First-principles data

r2SCAN meta-GGA gives a Ga atom (bonded to 3 O and 1 H; to 4 O without the defect; 1.73 Å from the defect) at an O vacancy holding one H (charge +1; as H on metal; the missing O was bonded to 3 Ga; nearest metals Ga at 1.6 Å, Ga at 1.9 Å, Ga at 3.0 Å, Ga at 3.2 Å and Ga at 3.6 Å) in amorphous oxide of Ga and Zn in the atomic ratio 5:1 (remark: such values missed their lab check; a learned potential made the glass; includes a lasting rearrangement of the glass) a quadrupole coupling C_Q of ⁷¹Ga of -32.0 MHz and a field-gradient asymmetry η of 0.36.
LAK on r2SCAN geometries gives a Ga atom (with a share of the trapped electrons; neighbours O at 1.88, 1.97, 2.08 and 2.08 Å; nearest metal Ga at 2.54 Å; 1.65 Å from the defect) at an O vacancy (charge 0; the missing O was bonded to 3 Ga; nearest metals Ga at 1.4 Å, Ga at 1.7 Å, Ga at 2.3 Å, Ga at 3.0 Å and Ga at 3.6 Å) in Ga₂O₃ in the amorphous phase (remark: such values missed their lab check; a learned potential made the glass) a quadrupole coupling C_Q of ⁷¹Ga of -28.5 MHz and a field-gradient asymmetry η of 0.16.
HSE06 on r2SCAN geometries predicts that a Ga atom (bonded to 4 O; 2.99 Å from the defect) at an O vacancy (charge +2; the missing O was bonded to 3 Ga; nearest metals Ga at 2.1 Å, Ga at 2.4 Å, Ga at 3.0 Å, Ga at 3.1 Å and Ga at 3.6 Å) in amorphous In-Ga oxide (In:Ga = 1:5) (remark: such values missed their lab check; a learned potential made the glass; includes a lasting rearrangement of the glass) has a quadrupole coupling C_Q of ⁷¹Ga of -35.7 MHz.
LAK on r2SCAN geometries predicts that a Ga atom (bonded to 5 O; 3.84 Å from the defect) at interstitial H (charge -1; as H on metal; nearest metals Ga at 1.6 Å, Zn at 2.1 Å, Ga at 2.3 Å, Ga at 2.9 Å and Ga at 3.1 Å) in amorphous Ga-Zn oxide (Ga:Zn = 2:1) (remark: such values missed their lab check; a learned potential made the glass; usually not the lowest form at this charge; includes a lasting rearrangement of the glass; the sign means little, as η is near 1) has a quadrupole coupling C_Q of ⁷¹Ga of 19.3 MHz.
r2SCAN meta-GGA gives a Ga atom (bonded to 4 O; 2.43 Å from the defect) at interstitial H (charge -1; as a hydroxyl; nearest metals Ga at 2.4 Å, Ga at 2.5 Å, Ga at 2.7 Å, Ga at 2.8 Å and In at 3.2 Å) in amorphous In-Ga oxide (In:Ga = 1:2) (remark: such values missed their lab check; a learned potential made the glass; it may ionize in a larger cell; metals trap two of the electrons, and in HSE06 such forms are almost never as stable as charge +1) a quadrupole coupling C_Q of ⁷¹Ga of 19.5 MHz and a field-gradient asymmetry η of 0.80.
LAK on r2SCAN geometries gives a Ga atom (bonded to 4 O; 2.48 Å from the defect) at interstitial H (charge -1; as a hydroxyl; nearest metals Ga at 2.3 Å, Ga at 2.5 Å, Ga at 2.5 Å, Ga at 2.9 Å and In at 3.3 Å) in amorphous In-Ga-Zn oxide (In:Ga:Zn = 1:4:1) (remark: such values missed their lab check; a learned potential made the glass; metals trap two of the electrons, and in HSE06 such forms are almost never as stable as charge +1; includes a lasting rearrangement of the glass) a quadrupole coupling C_Q of ⁷¹Ga of -11.4 MHz.